DFT results

We ran the study of adsorption in HSE06+D4 (starting from r2SCAN's structures) on the (110) surface of MgNi5P2 in Immm and found that its adsorption energy E_ads of OH calculated using HSE06 with the D4 dispersion correction is -1.20 eV, its ΔE_ads of Cl (HSE06-D4) is -2.04 eV and its chlorine adsorption energy minus OH adsorption energy from HSE06 with the D4 dispersion correction is -0.84 eV.